DFT results

The (102) face of tetragonal CaHfPt$_2$ (space group P4/mmm) (outermost layer Pt, subsurface CaHf) was studied in r²SCAN, where its mean of the two principal surface stresses (tension positive) equals 1.5 N/m. Within r²SCAN, the (210) surface of rock-salt LaN (space group Fm-3m) (ending in LaN over LaN) is found to have a mean of the two principal surface stresses (tension positive) of 0.4 N/m. The (001) face of monoclinic Ca$_4$Ni$_2$Zn$_3$ (space group C2/m) (outermost layer Ca, subsurface Zn) was studied in r²SCAN, where its mean of the two principal surface stresses (tension positive) equals -0.2 N/m. Within r2SCAN+rVV10, the (0001) Cs2CeCl6 surface (space group No. 164) (top layer Cs, then 3 Cl) is found to have a mean of the two principal surface stresses (tension positive) of 0.0 N/m.